1. Ti$_{3}$Se (space group Cmcm, No. 63): r2SCAN+D3(BJ)-ATM DOS near E$_{F}$ (about ±0.2 eV) 0.697 states/eV per atom
2. Ti3Ni3Ge2Si (space group P-62m), (10-10) surface, 16.0 Å film: DFT-r2SCAN DOS near E$_{F}$ (about ±0.2 eV) 0.748 states/eV per atom
3. ZrTiSn (space group P-62m, No. 189): DFT-HSE06 DOS near E$_{F}$ (about ±0.2 eV) 0.493 states/eV per atom
4. LaZnAl (0 0 1) surface (space group Pnma, No. 62), 11.2 Å film: r2SCAN+SOC DOS near E$_{F}$ (about ±0.2 eV) 0.594 states/eV per atom
5. ScHfSn (space group P4/nmm), (100) surface, 10.5 Å film: HISS DOS near E$_{F}$ (about ±0.2 eV) 0.829 states/eV per atom
6. Ca$_{2}$MgAu (space group P4/mmm, No. 123): r2SCAN+SOC (remark: doubtful) DOS near E$_{F}$ (about ±0.2 eV) 0.626 states/eV per atom
7. Zr$_{3}$S (space group Cmcm, No. 63): DFT-HSE06 DOS near E$_{F}$ (about ±0.2 eV) 0.380 states/eV per atom
8. NiAl2 (space group I4/mmm), (100) surface, 8.0 Å film: HSE03 DOS near E$_{F}$ (about ±0.2 eV) 0.513 states/eV per atom
9. YNi$_{4}$Sb$_{2}$ (1 0 0) surface (space group P4$_{2}$/mnm, No. 136), 7.4 Å film: r2SCAN+rVV10 DOS near E$_{F}$ (about ±0.2 eV) 1.201 states/eV per atom
10. TiPd$_{7}$Cu$_{4}$ (10-10) surface (space group P-3m1, No. 164), 3.7 Å film: DFT (LDA) DOS near E$_{F}$ (about ±0.2 eV) 0.793 states/eV per atom
11. PrFe2Si2 (space group I4/mmm), (101) surface, 7.3 Å film: MS0 DOS near E$_{F}$ (about ±0.2 eV) 0.752 states/eV per atom, spin polarisation of the electronic states near the Fermi level 65.68 %, largest single-site spin moment (m$_{max}$) 2.064 μB
12. Ba$_{2}$AuSi (space group R3m, No. 160): DFT-PBEsol DOS near E$_{F}$ (about ±0.2 eV) 0.777 states/eV per atom, Fermi-surface average of v$_{F}$ 2.979 10⁵ m/s
13. GdGa$_{2}$ (11-20) surface (space group P6/mmm, No. 191), 4.2 Å film: PBEsol+SOC DOS near E$_{F}$ (about ±0.2 eV) 1.227 states/eV per atom, largest single-site spin moment (m$_{max}$) 6.814 μB, magnitude of the largest atomic orbital magnetic moment 0.137 μB
14. PtPdAgB (space group R3m), (11-20) surface, 9.2 Å film: DFT-r2SCAN DOS near E$_{F}$ (about ±0.2 eV) 0.301 states/eV per atom
15. HfTaSe$_{2}$Te$_{2}$ (space group P2/m, No. 10), atomically thin sheet, 2 layers: HSE06+D3(BJ) DOS near E$_{F}$ (about ±0.2 eV) 0.372 states/eV per atom
16. ScHfAu4 (space group C2/m), (010) surface, 7.0 Å film: optB88-vdW DOS near E$_{F}$ (about ±0.2 eV) 0.668 states/eV per atom